Computed values

GaGe2Sb [#122]; r2SCAN+rVV10; ρ_calc: 5.44 g/cm^3; energy above the convex hull of competing phases: 111 meV/atom; cohesive energy: 3.48 eV atom⁻¹
Bi2SiSe5 [#14]; r2SCAN+rVV10; ρ_calc: 6.01 g/cm^3; energy above the convex hull of competing phases: 29 meV/atom; cohesive energy: 3.36 eV atom⁻¹
Ag3Ru2As5 [#2]; r2SCAN+rVV10; ρ_calc: 8.56 g/cm^3; energy above the convex hull of competing phases: 66 meV/atom; cohesive energy: 4.03 eV atom⁻¹; D(EF): 0.19 per eV per atom
AlInNiO4 [#17]; r2SCAN+U; ρ_calc: 5.69 g/cm^3
ScNiCaO4 [#15]; r2SCAN+U; ρ_calc: 3.80 g/cm^3; energy above the convex hull of competing phases: 198 meV/atom
PdVGe [#62]; r²SCAN; ρ_calc: 8.40 g/cm^3; energy above the convex hull of competing phases: 47 meV/atom; cohesive energy: 4.64 eV atom⁻¹; D(EF): 0.17 per eV per atom
Sc3Se3S [Amm2]; r2SCAN+rVV10; ρ_calc: 4.43 g/cm^3; energy above the convex hull of competing phases: 5 meV/atom; cohesive energy: 5.45 eV atom⁻¹; D(EF): 0.29 per eV per atom
V2TiO6 [#92]; r2SCAN+U; ρ_calc: 4.04 g/cm^3; energy above the convex hull of competing phases: 37 meV/atom